{"formula": "beta-lithium aluminide", "sg": "Fd3̄m", "case": "(110) biaxial strain, ε = +0.75%", "measured": "unstrained LiAl (NaTl type, Fd-3m): band gap 0 eV (metallic, no gap)", "xc": "HSE12", "theoretical bandgap energy [eV]": 0.00}
{"formula": "Hf₂ZrAlC₄", "sg": "Pmmm", "xc": "vdW-DF-C09", "volume [Å³ per atom]": 12.0}
{"formula": "TaNi₆Sn", "sg": "P4/mmm", "case": "(110) biaxial strain, ε = +2%", "xc": "HISS", "remark": "without LO-TO splitting", "highest optical phonon frequency at Γ [cm^-1]": 263}
{"formula": "KMgCuSe2", "sg": "P2/c", "xc": "DFT-HSE06", "theoretical bandgap energy [eV]": 3.28}